Calculated properties

Y₂HfN₃ [I4/mmm], neutral missing Hf atom, 30-atom simulation cell, with respect to the elemental phases by MS-PBEl (remark: doubtful: it includes the strain energy of another functional's geometry) -> defect formation energy 2.8 eV
SnGeSi [P-3m1], neutral Si-on-Sn antisite, 24-atom cell, from the pure elements by r2SCAN -> defect formation energy -0.2 eV
ScPt₅P [P4/mmm], neutral Sc antisite on the Pt site (11-fold site), 28-atom simulation cell, with respect to the elemental phases by r2SCAN+SOC (remark: doubtful: it includes the strain energy of another functional's geometry) -> defect formation energy -0.6 eV
WMoSSe₃, neutral missing Se atom (site 1 of 3) in a sheet, 36-atom simulation cell, with respect to the elemental phases by PBEsol -> defect formation energy 2.6 eV
Li₂HgBr₄ [I4̄2m], neutral Hg antisite on the Li site, 35-atom simulation cell, with respect to the elemental phases by PBEsol -> defect formation energy 3.3 eV
In₃Se₂S [P3m1], neutral In antisite on the Se site (site 4 of 4), 48-atom simulation cell, with respect to the elemental phases by SevenNet-l3i5+D3(BJ) (machine-learned potential) -> defect formation energy 1.7 eV
InGa₅P₆ [P2], neutral missing Ga atom (site 1 of 3), 24-atom simulation cell, with respect to the elemental phases by SevenNet-l3i5 (machine-learned potential) -> defect formation energy 3.3 eV
dialuminum trisulfide [R3̄], neutral missing S atom, aluminum-rich, 70 atoms/cell by r2SCAN -> defect formation energy 2.1 eV
Ni2AgAl3 [P3m1], neutral Ni vacancy (6-fold site), 24-atom cell, from the pure elements by r2SCAN -> defect formation energy 1.6 eV
ordered Hf₀.₇₅Ti₀.₂₅Se₂ [R3̄m], neutral native Se interstitial, 24-atom simulation cell, with respect to the elemental phases by SevenNet-l3i5+D3(BJ) (machine-learned potential) (remark: doubtful) -> defect formation energy 0.9 eV
SnSi6Ge7 [Cm], neutral Si vacancy (site 4 of 6), 42-atom cell, from the pure elements by PET-OMAD-S (machine-learned potential) -> defect formation energy 2.1 eV
Cu6MnWSe8 [P-4m2], neutral Se-on-Cu antisite (site 2 of 3), 32-atom cell, from the pure elements by MACE-MPA-0 (machine-learned potential) (remark: doubtful) -> defect formation energy 1.4 eV
YPd6Cu6 [C2/m], neutral B interstitial, 26-atom cell, from the pure elements by r2SCAN+D3(BJ) -> defect formation energy 0.6 eV
FeCoNiAl [F4̄3m], neutral Ni antisite on the Fe site, 32-atom simulation cell, with respect to the elemental phases by PBEsol -> defect formation energy -0.1 eV
In₄Ga₂As₃Sb₃ [P3m1], neutral native Sb interstitial, 36-atom simulation cell, with respect to the elemental phases by mBEEF (remark: doubtful: it includes the strain energy of another functional's geometry) -> defect formation energy 1.9 eV
CdHg₂Te₃ [Pmm2], neutral missing Cd atom, 24-atom simulation cell, with respect to the elemental phases by r2SCAN -> defect formation energy 2.4 eV
ZnIn6GeN8 [Pm], neutral In vacancy (site 6 of 6), 32-atom cell, from the pure elements by HSE06 (remark: doubtful: it includes the strain energy of another functional's geometry) -> defect formation energy 6.1 eV
Ca2Pt3PdGe4 [P-4m2], neutral Ca vacancy, 30-atom cell, from the pure elements by HSE06 (remark: doubtful: it includes the strain energy of another functional's geometry) -> defect formation energy 3.6 eV
HfSn2Se6 [P-3m1], neutral Se vacancy (site 1 of 3), 36-atom cell, from the pure elements by PBEsol (remark: doubtful: it includes the strain energy of another functional's geometry) -> defect formation energy 3.9 eV
Nb₄B₂SnS [P6̄m2], neutral B antisite on the S site, 32-atom simulation cell, with respect to the elemental phases by HSE06 (remark: doubtful: it includes the strain energy of another functional's geometry) -> defect formation energy 2.3 eV
ordered Ba₀.₅Sr₀.₅Te [R3̄m], neutral interstitial Cu, 28-atom simulation cell, with respect to the elemental phases by r2SCAN+rVV10 (remark: doubtful) -> defect formation energy 1.7 eV
gadolinium orthoaluminate [Imma], neutral missing Al atom, 40-atom simulation cell, with respect to the elemental phases by r2SCAN (remark: doubtful: the cells may be in different spin or electronic states, so their differences needn't come from the stated change) -> defect formation energy 13.5 eV
AuCu₅Sn₅Bi [P1], neutral native Au interstitial, 24-atom simulation cell, with respect to the elemental phases by r2SCAN-L (remark: doubtful: it includes the strain energy of another functional's geometry) -> defect formation energy 0.9 eV
ScHfPt4Si2 [Amm2], neutral Si-on-Pt antisite (site 1 of 2), 32-atom cell, from the pure elements by r2SCAN+SOC (remark: doubtful: it includes the strain energy of another functional's geometry) -> defect formation energy 2.1 eV
In3Ga2N5 [Cm], neutral In vacancy (site 1 of 3), 30-atom cell, from the pure elements by PBEsol -> defect formation energy 6.5 eV
Y₅C [R3̄m], neutral missing Y atom (site 3 of 3), yttrium-rich, 24 atoms/cell by PET-MAD-S 1.6 (machine-learned potential) -> defect formation energy 1.6 eV
Nb2VCN2 [P3m1], neutral N interstitial, 48-atom cell, from the pure elements by r2SCAN -> defect formation energy 3.2 eV
PdAu [C2/m], neutral missing Au atom, palladium-rich, 36 atoms/cell by HSE06 (remark: doubtful: it includes the strain energy of another functional's geometry) -> defect formation energy 1.2 eV
Y2Ni4ZnAs3 [P-4m2], neutral As vacancy (4-fold site), 30-atom cell, from the pure elements by r2SCAN -> defect formation energy 3.3 eV
BaNpP2O8 [C2/c], neutral Np vacancy, 48-atom cell, from the pure elements by r2SCAN (remark: doubtful: it includes the strain energy of another functional's geometry) -> defect formation energy 15.7 eV
CaCoCuGe₂ [I4̄m2], neutral Ge antisite on the Cu site, 25-atom simulation cell, with respect to the elemental phases by HSE06 (remark: doubtful: it includes the strain energy of another functional's geometry) -> defect formation energy 0.1 eV
YPtSi2 [P21/m], neutral Pt-on-Si antisite (3-fold site), 32-atom cell, from the pure elements by SCAN+rVV10 (remark: doubtful: it includes the strain energy of another functional's geometry) -> defect formation energy -1.3 eV